Calculated properties

crystal & symmetry & system & theory & remark & net magnetization [μB/atom] \\
\hline
FeMn2B2 & P4/mbm, No. 127 & - & PBEsol+SOC & - & 0.89 \\
AlCrTaC & - & film with its surfaces parallel to the (10-10) planes, approximately 8 Å thick, indexed in the ordered unit cell, with Ti on the outermost Al sites & HISS & - & 0.59 \\
Co3Fe & P-3m1, No. 164 & (10-10) surface, t_film = 4.2 Å & DFT-HSE06 & - & 2.23 \\
Hf2FeLiO6 & R3, No. 146 & - & PBEsol+SOC & - & 0.50 \\
Mn3N2 & - & film with its surfaces parallel to the (101) planes, thickness ~11 Å, Co replacing the outermost Mn atoms & DFT-PBEsol & doubtful & 0.73 \\
paramontroseite VO2 & - & - & DFT-r2SCAN & - & 0.33 \\
Ni2CoFe & P-3m1, No. 164 & (11-20) surface, t_film = 4.9 Å & optB88-vdW & - & 1.50 \\
VAlO3 & P21/m & (100) surface, 4.9 Å film & r2SCAN+D3(BJ) & not the ground state & 0.40 \\
BeMn5Te6 & Cm, No. 8 & - & DFT-HSE06 & not the ground state & 2.08 \\
NiPd3 & I4/mmm, No. 139 & - & vdW-DF-cx & - & 0.41 \\
Rh2UGe2 & P4/nmm, No. 129 & (100) surface, t_film = 4.1 Å & HSE03 & not the ground state & 0.44 \\
Pu2Pd2In & P4/mbm & (101) surface, 3.5 Å film & DFT (LDA) & not the ground state & 2.36 \\
Co2Ir3Ru2 & C2/m, No. 12 & (100) surface, t_film = 13.0 Å & vdW-DF2 & - & 0.44 \\
Fe & R-3m, No. 166 & (0001) surface, t_film = 7.7 Å & DFT-r2SCAN & - & 2.71 \\
MnInI3 & - & film with its surfaces parallel to the (110) planes, slab thickness of about 8 Å, surface indexed in the ordered cell & DFT-PBEsol & not the ground state & 1.00 \\
MnLaSbO6 & P312, No. 149 & - & DFT-PBEsol & - & 0.33 \\
AlAu2Ti & P4/mmm, No. 123 & (110) surface, t_film = 8.6 Å & r2SCAN+rVV10 & - & 0.34 \\
Al6NiCo & R3m, No. 160 & (11-20) surface, t_film = 6.9 Å & DFT-r2SCAN & - & 0.28 \\
MnMgRbCl6 & C2, No. 5 & (100) surface, t_film = 6.5 Å & HSEsol & - & 0.44 \\
InCoSc2 & P4/mmm, No. 123 & (110) surface, t_film = 8.9 Å & DFT-r2SCAN & - & 0.12 \\
RhCo4Pt3 & C2/m & - & DFT-r2SCAN & - & 1.21 \\
Ni3PtCo & R3m, No. 160 & - & DFT-PBEsol & - & 0.80 \\
Co3Mn & R-3m, No. 166 & (0001) surface, t_film = 15.8 Å & DFT-r2SCAN & doubtful: the result may owe much to the strain of another method's geometry & 2.09 \\
YVN2 & P63/mmc & (11-20) surface, 7.7 Å film & DFT-r2SCAN & doubtful & 0.19 \\
Ni5Fe3Ir6 & Amm2, No. 38 & - & DFT-PBEsol & - & 0.71 \\
Fe2Ga3 & P-3m1 & (0001) surface, 14.6 Å film & DFT-PBEsol & - & 0.73 \\
Fe2CrV & F-43m, No. 216 & - & SOGGA & - & 0.75 \\
AlVF5 & Immm, No. 71 & (001) surface, t_film = 7.6 Å & DFT-r2SCAN & - & 0.43 \\
MnCs2F2Cl4 & I4/mmm, No. 139 & - & DFT-PBEsol & - & 0.33 \\
Nb2VSe4 & C2/m & (010) surface, 5.2 Å film & DFT-PBEsol & not the ground state & 0.10 \\
UGeTe & I4/mmm, No. 139 & (100) surface, t_film = 6.1 Å & DFT-PBEsol & - & 0.69 \\
Rh3Cr & Pm-3m, No. 221 & (111) surface, t_film = 4.3 Å & DFT-r2SCAN & doubtful & 0.34 \\